Simulation summary

Calculations on an O vacancy near the interface of amorphous HfO2 on amorphous InGaZnO4 (0.5 Å into the amorphous InGaZnO4 from interface 2, total charge 0, reaction: the O vacancy + H2 → 2 H on its cations) with r²SCAN+rVV10 (remark: one path at one site in one model; the H2 is bound to the site; not checked against measurements) yield a reverse energy barrier of 0.61 eV.

Calculations on the reaction SiHOH* → OH* + SiH* on Si-terminated hexagonal MoSi2(10-11) with rev-vdW-DF2 (remark: this method missed its lab check) yield an energy barrier for the surface reaction from the adsorbed initial state of 0.23 eV.